[DFT (r2SCAN)] Sn9Ir4Sc11 in Cmmm, Mössbauer signal from 193Ir nuclei: quadrupole splitting (Ir) = 3.96 mm/s, field gradient Vzz (Ir) = 24.7 ×10²¹ V/m², field gradient's asymmetry (Ir) = 0.50
[DFT (r2SCAN)] Ir2Ni8W in P-1, Mössbauer signal from 193Ir nuclei: quadrupole splitting (Ir) = 0.34 mm/s, field gradient Vzz (Ir) = 2.00 ×10²¹ V/m², field gradient's asymmetry (Ir) = 0.83
[DFT (r2SCAN)] IrY3C4 in C2/m, Mössbauer signal from 193Ir nuclei: quadrupole splitting (Ir) = -7.65 mm/s, field gradient Vzz (Ir) = -49.2 ×10²¹ V/m², field gradient's asymmetry (Ir) = 0.23
[DFT (r2SCAN)] Au2Nb3 in I4/mmm, Mössbauer signal from 197Au nuclei: quadrupole splitting (Au) = -2.13 mm/s, field gradient Vzz (Au) = -20.1 ×10²¹ V/m², field gradient's asymmetry (Au) = 0.00
[DFT (r2SCAN)] AuAg3Te2 in I4132, Mössbauer signal from 197Au nuclei: quadrupole splitting (Au) = -4.03 mm/s, field gradient Vzz (Au) = -38.0 ×10²¹ V/m², field gradient's asymmetry (Au) = 0.00
[DFT (r2SCAN)] V5W2Ir in I4/mmm, 193Ir Mössbauer spectrum: quadrupole splitting (Ir) = -0.11 mm/s
[DFT (r2SCAN)] Ga3AuLa in I4mm, Mössbauer signal from 197Au nuclei: quadrupole splitting (Au) = -0.38 mm/s, field gradient Vzz (Au) = -3.56 ×10²¹ V/m², field gradient's asymmetry (Au) = 0.00
[r2SCAN+rVV10] IrNa3Br6 in P21/c, Mössbauer signal from 193Ir nuclei: quadrupole splitting (Ir) = 0.22 mm/s, field gradient Vzz (Ir) = 1.30 ×10²¹ V/m², field gradient's asymmetry (Ir) = 0.77
[DFT (r2SCAN)] In3Au2Mg3 in P-62m, Mössbauer signal from 197Au nuclei: quadrupole splitting (Au) = 1.19 mm/s, field gradient Vzz (Au) = 11.2 ×10²¹ V/m², field gradient's asymmetry (Au) = 0.00
[DFT (r2SCAN)] Y7Ir2S2 in Imm2, 193Ir Mössbauer spectrum: quadrupole splitting (Ir) = -5.12 mm/s, field gradient Vzz (Ir) = -30.3 ×10²¹ V/m², field gradient's asymmetry (Ir) = 0.77
[DFT (r2SCAN)] IrMg4Y9 in P63/mmc, Mössbauer signal from 193Ir nuclei: quadrupole splitting (Ir) = 6.22 mm/s, field gradient Vzz (Ir) = 40.3 ×10²¹ V/m², field gradient's asymmetry (Ir) = 0.00
[DFT (r2SCAN)] BaIr2In2 in I4/mmm, 193Ir Mössbauer spectrum: quadrupole splitting (Ir) = 0.84 mm/s, field gradient Vzz (Ir) = 5.48 ×10²¹ V/m², field gradient's asymmetry (Ir) = 0.00
[r2SCAN+rVV10] AuPd2AgF8 in P-1, Mössbauer signal from 197Au nuclei: quadrupole splitting (Au) = -1.36 mm/s, field gradient Vzz (Au) = -12.7 ×10²¹ V/m², field gradient's asymmetry (Au) = 0.18
[DFT (r2SCAN)] Au4Sr2Ba in I-42d, Mössbauer signal from 197Au nuclei: quadrupole splitting (Au) = -1.16 mm/s, field gradient Vzz (Au) = -10.5 ×10²¹ V/m², field gradient's asymmetry (Au) = 0.47
[DFT (r2SCAN)] Au2PdIrBa8 in P2/m, Mössbauer signal from 197Au nuclei: quadrupole splitting (Au) = 0.88 mm/s, field gradient Vzz (Au) = 8.01 ×10²¹ V/m², field gradient's asymmetry (Au) = 0.48
[DFT (r2SCAN)] rutile-type iridium oxide, Mössbauer signal from 193Ir nuclei: quadrupole splitting (Ir) = -2.32 mm/s, field gradient Vzz (Ir) = -13.9 ×10²¹ V/m², field gradient's asymmetry (Ir) = 0.72
[DFT (r2SCAN)] AgIrB in Fdd2, Mössbauer signal from 193Ir nuclei: quadrupole splitting (Ir) = 1.47 mm/s, field gradient Vzz (Ir) = 9.50 ×10²¹ V/m², field gradient's asymmetry (Ir) = 0.14
[DFT (r2SCAN)] GaZnIr2Sc4 in R-3m, Mössbauer signal from 193Ir nuclei: quadrupole splitting (Ir) = -0.04 mm/s, field gradient Vzz (Ir) = -0.28 ×10²¹ V/m², field gradient's asymmetry (Ir) = 0.00
[DFT (r2SCAN)] La2AgAu6 in P-3m1, 197Au Mössbauer spectrum: quadrupole splitting (Au) = -1.34 mm/s, field gradient Vzz (Au) = -12.6 ×10²¹ V/m², field gradient's asymmetry (Au) = 0.01
[DFT (r2SCAN)] AuPd6V2 in C2/m, Mössbauer signal from 197Au nuclei: quadrupole splitting (Au) = -1.81 mm/s, field gradient Vzz (Au) = -16.8 ×10²¹ V/m², field gradient's asymmetry (Au) = 0.29
[DFT (r2SCAN)] Ga6AuSr in P4/mmm, Mössbauer signal from 197Au nuclei: quadrupole splitting (Au) = 0.89 mm/s, field gradient Vzz (Au) = 8.41 ×10²¹ V/m², field gradient's asymmetry (Au) = 0.00
[DFT (r2SCAN)] Sn4AuRh in P4/mmm, Mössbauer signal from 197Au nuclei: quadrupole splitting (Au) = -0.13 mm/s, field gradient Vzz (Au) = -1.22 ×10²¹ V/m², field gradient's asymmetry (Au) = 0.00
[DFT (r2SCAN)] Sn2AuMg4 in Cmmm, Mössbauer signal from 197Au nuclei: quadrupole splitting (Au) = -1.95 mm/s, field gradient Vzz (Au) = -17.4 ×10²¹ V/m², field gradient's asymmetry (Au) = 0.58
[DFT (r2SCAN)] IrNi14Cr in Amm2, Mössbauer signal from 193Ir nuclei: quadrupole splitting (Ir) = 1.68 mm/s, field gradient Vzz (Ir) = 10.8 ×10²¹ V/m², field gradient's asymmetry (Ir) = 0.18
[DFT (r2SCAN)] Au2AgY5 in I4/mcm, Mössbauer signal from 197Au nuclei: quadrupole splitting (Au) = 2.34 mm/s, field gradient Vzz (Au) = 21.4 ×10²¹ V/m², field gradient's asymmetry (Au) = 0.41
[DFT (r2SCAN)] PtAgAu2 in P4/mmm, 197Au Mössbauer spectrum: quadrupole splitting (Au) = 1.09 mm/s, field gradient Vzz (Au) = 9.09 ×10²¹ V/m², field gradient's asymmetry (Au) = 0.91
[DFT (r2SCAN)] Li2Ta2Ir2GaAl in P-4m2, 193Ir Mössbauer spectrum: quadrupole splitting (Ir) = -0.61 mm/s, field gradient Vzz (Ir) = -3.48 ×10²¹ V/m², field gradient's asymmetry (Ir) = 0.95
[DFT (r2SCAN)] Ga2IrRhTi2Li2 in P-4m2, Mössbauer signal from 193Ir nuclei: quadrupole splitting (Ir) = -0.03 mm/s, field gradient Vzz (Ir) = -0.21 ×10²¹ V/m², field gradient's asymmetry (Ir) = 0.00
[DFT (r2SCAN)] CuIr2Ta in I4/mmm, Mössbauer signal from 193Ir nuclei: quadrupole splitting (Ir) = 2.50 mm/s, field gradient Vzz (Ir) = 16.2 ×10²¹ V/m², field gradient's asymmetry (Ir) = 0.00
[DFT (r2SCAN)] Zn2CuIr in P4/mmm, Mössbauer signal from 193Ir nuclei: quadrupole splitting (Ir) = 1.36 mm/s, field gradient Vzz (Ir) = 8.85 ×10²¹ V/m², field gradient's asymmetry (Ir) = 0.00
[DFT (r2SCAN)] Ga2PdIrSr in P4/nmm, Mössbauer signal from 193Ir nuclei: quadrupole splitting (Ir) = 3.88 mm/s, field gradient Vzz (Ir) = 25.2 ×10²¹ V/m², field gradient's asymmetry (Ir) = 0.00
[DFT (r2SCAN)] Zn3AuIr2Y3 in P-62m, Mössbauer signal from 193Ir nuclei: quadrupole splitting (Ir) = 3.64 mm/s, field gradient Vzz (Ir) = 23.6 ×10²¹ V/m², field gradient's asymmetry (Ir) = 0.00